The band of the C-H stretch of CH bonded to two C and Ru (5 modes per cell) at the reacting site after the step O-H* + RuCp2 → O-Ru(C5H5)* + CpH on (101)-oriented alpha-cristobalite SiO$_{2}$ with 4.9 Q3 Si-OH surface sites per nm² (slab model with a cell area of 1.6 nm²) was studied in r2SCAN+rVV10 (remark: such values missed their lab check in r2SCAN+rVV10; the product may have lower forms), where its harmonic wavenumber (intensity-weighted mean) equals 3210 cm-1, its anharmonic wavenumber (Morse estimate) equals 3084 cm-1 and its harmonic wavenumber with D in place of H equals 2379 cm-1.
Within LAK on r2SCAN geometries, a Zn atom (bonded to 4 O; 2.54 Å from the defect) at interstitial H (charge +1; as a hydroxyl; nearest metals Ga at 2.3 Å, Zn at 2.4 Å, Zn at 2.5 Å, Zn at 2.6 Å and In at 3.1 Å) in a-InGaZnO (In:Ga:Zn = 1:1:2) (remark: such values missed their lab check; a learned potential made the glass; the sign means little, as η is near 1) is found to have a quadrupole coupling C_Q of ⁶⁷Zn of -26.6 MHz.